Calculated properties

[r²SCAN] the 180° domain wall on (010) in polar orthorhombic (Pca21) ZrO2, with the tetragonal pattern reversed and the polar layers in register, which is locally Pbca, at -3% biaxial strain across the polar axis (remark: not checked against measurements): change in polarization across the wall (with oxygen crossing the cation plane) = 128.5 μC/cm²
[r²SCAN+rVV10] bare Ir(111), surface Ir atom (bonded to 9 Ir, and to Cl of the adsorbate; level with the adsorbate-free surface's top heavy atom; one of 4 alike) beside reacted Si2Cl6 (split into Cl2Si (on Ir), Cl3Si (on Ir) and Cl (on Ir)), coverage 0.98 per nm² (remark: other products may be lower): shortest bond length Ir-Ir = 2.63 Å, longest bond length Ir-Ir = 2.79 Å, bond length Ir-Cl (to the adsorbate) = 2.49 Å
[ωB97X-D3(BJ)] the gas-phase oxidative addition Co(CO)3 + SiH2Cl2 → CoH(SiHCl2)(CO)3 (remark: the bond is only partly broken in the product): Si-H distance (broken bond, in the product) = 1.82 Å, Si-H Mayer bond order (broken bond, in the product) = 0.41, Co-Si distance (new bond in the product) = 2.24 Å, Co-Si Mayer bond order (new bond in the product) = 0.76, Co-H distance (new bond in the product) = 1.53 Å, Co-H Mayer bond order (new bond in the product) = 0.52
[r²SCAN] tellurium-doped ZrO2, monoclinic P21/c polymorph, 12.5% cation-site doping, zero pressure, one Zr28Te4O64 SQS (remark: not checked against measurements): shortest edge of the pseudocubic cell = 5.196 Å, middle edge of the pseudocubic cell = 5.226 Å, longest edge of the pseudocubic cell = 5.398 Å
[transition-state theory on r²SCAN+rVV10] amorphous SiO2 with 4.1 OH per nm², reaction [C4H12NSi]* + Ru(cymene)(chd) → [C4H12NSi]Ru(cymene)* + chd (Ru(cymene)(chd) = (1,3-cyclohexadiene)(p-cymene)ruthenium) at a full inhibitor layer of bis(dimethylamino)dimethylsilane (bound by SiMe2(NMe2)2 + H* → SiC4H12N* + C2H7N; 2.1 per nm²), 1.45 nm² cell, gas at 10 Pa (remark: not checked against measurements; a spectator ligand has slipped on or left its metal; no saddle was found; one patch of a glass that a learned potential made; the products lie above the transition state; the slab has a lower form; with estimated vibrations): log10 of the net rate per site in s⁻¹, ignoring competing reactions (150 °C) = -31.5, log10 of the net rate per site in s⁻¹, ignoring competing reactions (250 °C) = -25.5, log10 of the net rate per site in s⁻¹, ignoring competing reactions (350 °C) = -21.4
[RPBE] fluorite-type CoSi2 (Fm-3m), Cu on Co's site (remark: not checked against measurements): relaxation volume = 3.7 Å³, slope of the formation energy with tensile biaxial strain in the (001) plane = -29 meV/%, slope of the formation energy with tensile strain under uniaxial stress along [100] = -9 meV/%
[r²SCAN] amorphous In-Ga-Zn oxide (In:Ga:Zn = 2:1:2), O atom (bonded to 3 In and 1 Ga; 3.33 Å from the defect) at an O vacancy (charge +2; the missing O was bonded to 2 In and 1 Zn; nearest metals In at 2.1 Å, In at 2.4 Å, Zn at 2.7 Å, Ga at 3.1 Å and Zn at 3.4 Å) (remark: not checked against measurements; a learned potential made the glass; without the cell's charged background, about 0.2 eV higher per unit of positive charge; with the core hole its sign may differ): initial-state O 1s binding-energy shift (relative to its element's mean in the defect-free film) = 0.30 eV, initial-state O 1s binding-energy shift (relative to the same atom without the defect) = 0.17 eV
[harmonic transition-state theory on r²SCAN+rVV10//rev-vdW-DF2] dissociation step *Ti(NH2)(HI)I2 → *Ti(NH2)I2 + *HI on the (100) facet of TiN terminated by both N and Ti (remark: the same calculation in rev-vdW-DF2 missed its lab check on barriers; a bond is so stretched that an adsorbate may be little more than its pieces; the path may not begin at the reactant's pose): log10 of the forward rate constant in s⁻¹ (200 °C) = 10.4, log10 of the forward rate constant in s⁻¹ (300 °C) = 10.7, log10 of the forward rate constant in s⁻¹ (400 °C) = 11.0